Calculated properties

We ran r²SCAN+rVV10 with HSE06 band edges on a rhombohedral PdCoO2(01-15) contact to cubic NaCl(100) (remark: this method failed a lab check: a barrier's change between two metals on one substrate) and found that its electron barrier is 2.45 eV and its hole barrier is 4.24 eV.

When a delafossite PtCoO2(01-12) contact to trigonal MgO2H2(0001) is calculated with r²SCAN+rVV10 with HSE06 band edges (remark: this method failed a lab check: a barrier's change between two metals on one substrate), the electron barrier is 4.98 eV and the hole barrier is 1.57 eV.